First-principles data

Compound; Symmetry; Theory; Remark; Energy at which direct absorption first reaches 1 per micrometre [eV]; Computed optical absorption onset relative to E_g [eV]; Energy at which direct absorption first reaches 10 per micrometre [eV]; Direct absorption coefficient at 589 nm [per μm]; Ideal solar conversion efficiency of a 0.5 micron thick PV cell without phonon-assisted absorption [%]
Mn₂ZrGe₄O₁₂; P4/nbm, no. 125; r2SCAN+U shifted to the HSE06 gap; -; 4.40; 1.01; 5.34; 0.00; 0.2
ordered Mg₀.₇₅Cd₀.₂₅Br₂; R-3m, no. 166; r2SCAN+rVV10 shifted to the HSE06 gap; -; 4.73; 0.26; 5.97; 0.00; 0.0
CaMn₂(PO₄)₂; C2/c, no. 15; r2SCAN+U shifted to the HSE06 gap; -; 5.93; 1.05; 7.33; 0.00; 0.0
Ba₂SrY₂Cu₂PtO₁₀; C2/m, no. 12; r2SCAN shifted to the HSE06 gap; -; 3.68; 0.13; 3.71; 0.00; 0.4
Cs2RbAl3F12; R-3m; r2SCAN shifted to the HSE06 gap; -; 9.39; 0.10; 10.60; 0.00; 0.0
La2GeB2O8; Pbcn; r2SCAN shifted to the HSE06 gap; -; 6.66; 0.19; 7.03; 0.00; 0.0
CdTi(SO₄)₃; R3c, no. 161; r2SCAN shifted to the HSE06 gap; -; 4.05; 0.02; 4.18; 0.00; 0.0
PbBeSi2O6; C2/c; r2SCAN shifted to the HSE06 gap; -; 4.89; 0.03; 5.78; 0.00; 0.0
HgTi(AsO₄)₂; C2/m, no. 12; r2SCAN shifted to the HSE06 gap; -; 4.70; 0.56; 5.01; 0.00; 0.0
C11H16BrN; P21; r2SCAN+rVV10 shifted to the HSE06 gap; -; 5.06; 0.06; 5.31; 0.00; 0.0
K₂Sn(OH)₆; R-3, no. 148; r2SCAN shifted to the HSE06 gap; -; 5.97; 0.25; 6.83; 0.00; 0.0
K₂(N₃)I; P4/mbm, no. 127; r2SCAN shifted to the HSE06 gap + SOC; -; 5.13; 0.17; 5.73; 0.00; 0.0
Pb₂(C₂O₄)Cl₂; C2/m, no. 12; r2SCAN shifted to the HSE06 gap; -; 4.37; 0.09; 4.51; 0.00; 0.0
Dy2NiMnO6; P21/c; r2SCAN+U shifted to the HSE06 gap; 4f levels left out; 3.36; 0.30; 3.42; 0.00; 1.7
NaCoPO₄; P2₁/c, no. 14; r2SCAN+U shifted to the HSE06 gap; -; 5.12; 0.07; 5.37; 0.00; 0.0
CmPO4; P21/c; r2SCAN shifted to the HSE06 gap; -; 7.03; 0.05; 7.24; 0.00; 0.0
LuSeF; Pnma, no. 62; r2SCAN shifted to the HSE06 gap; -; 4.56; 0.61; 4.66; 0.00; 0.0
NaCdGaF₆; P-31c, no. 163; r2SCAN shifted to the HSE06 gap; -; 6.99; 0.32; 7.74; 0.00; 0.0
BaCaSc₂F₁₀; I4/mmm, no. 139; r2SCAN shifted to the HSE06 gap; -; 8.59; 0.03; 8.69; 0.00; 0.0
RbAgS; Cmcm, no. 63; r2SCAN+rVV10 shifted to the HSE06 gap; -; 3.79; 0.77; 4.05; 0.00; 0.3
Li₃Mg₂PaSe₆; C2/m, no. 12; r2SCAN shifted to the HSE06 gap; -; 2.97; 0.25; 3.18; 0.00; 4.7
corundum-type Lu₂S₃; -; r2SCAN shifted to the HSE06 gap; -; 3.86; 0.37; 3.98; 0.00; 0.1
PbAcO₂Br; I4mm, no. 107; r2SCAN+rVV10 shifted to the HSE06 gap; -; 4.05; 0.55; 4.43; 0.00; 0.0
UO₂Cl₂; Pnma, no. 62; r2SCAN shifted to the HSE06 gap; -; 3.48; 0.05; 3.56; 0.00; 1.4